At the r2SCAN+rVV10 level, a loss peak (mostly the Si-H stretch of SiH bonded to three Si) in the infrared difference spectrum (after less before, reacting groups only, field normal to the surface, 20 cm-1 line width) of the step SiH2Cl2(g) → SiHCl2* + H* (at two neighbouring top atoms (bare Si and bare Si)) on H/Si(111) (H-capped everywhere but the reacting site) (1.2 nm² cell) (remark: not checked against measurements; this method's intensities are noisy on Si and Ge, and weak ones by twofold or more; the product may have lower forms) shows an IR intensity loss per cell (equivalent single line of the same peak height) of 26 km/mol.

At the r2SCAN+rVV10 level, a loss peak (mostly the bend of NH bonded to two Si) in the infrared difference spectrum (after less before, reacting groups only, field normal to the surface, 20 cm-1 line width) of the step Mo(CO)6 → Mo(CO)5* + CO on β-Si3N4(0001) with 6.0 NH2/nm² and 6.0 NH/nm² (1.5 nm² cell) (remark: not checked against measurements; the product may have lower forms) shows an IR intensity loss per cell (equivalent single line of the same peak height) of 20 km/mol.

At the r2SCAN+rVV10 level, a loss peak (mostly the O-H stretch of weakly hydrogen-bonded OH bonded to Si) in the infrared difference spectrum (after less before, reacting groups only, field normal to the surface, 20 cm-1 line width) of the step O-H* + SiH3(NiPr2) → O-SiH3* + HNiPr2 on α-cristobalite SiO2(101) with a single-silanol density of 4.9 nm⁻² (1.6 nm² cell) (remark: not checked against measurements; the product may have lower forms) shows an IR intensity loss per cell (equivalent single line of the same peak height) of 18 km/mol.

At the r2SCAN+rVV10 level, a loss peak (mostly the O-H stretch of hydrogen-bonded OH bonded to two Al; the higher in wavenumber of 2 such) in the infrared difference spectrum (after less before, reacting groups only, field normal to the surface, 20 cm-1 line width) of the step O-H* + O-MoF5* → (O)2MoF4* + HF (earlier: MoF6 binds at O-H and loses F as HF) on hydroxylated alpha-Al2O3 (0001) carrying 15.3 × 10¹⁴ bridging OH/cm² (1.4 nm² cell) (remark: not checked against measurements; the product may have lower forms) shows an IR intensity loss per cell (equivalent single line of the same peak height) of 62 km/mol.